Crystal	System	Theory	Remark	Initial-state Bader charge of C (no core hole) [e]	Bader charge of C with the core hole (hole charge included) [e]	Bader electrons gained by the adsorbate upon core-hole creation (overestimates the charge transfer)
Si(100)-(2×1), with one H on each dimer atom	C atom (in C3H8N; bonded to 3 H and C) of the adsorbed product of the step Si-H* + Hf(NEtMe)4 → Si-NEtMe* + HfH(NEtMe)3, coverage 0.85 per nm²	r²SCAN on r²SCAN+rVV10 geometries	the product may have lower forms	0.00	-1.12	0.13
(0001)-oriented α-Al2O3 with its surface hydroxylated to 15.3 bridging OH per nm²	C atom (in C2H6Al; bonded to 3 H and Al; C-Al 2.02 Å) of the adsorbed product of the step O-SiMe3* + Al2Me6 → O-Al2Me5* + SiMe4 (earlier: SiMe3(NMe2) binds at O-H and loses NMe2 as HNMe2), coverage 0.73 per nm²	r²SCAN on r²SCAN+rVV10 geometries	the product may have lower forms	-0.70	-1.40	0.10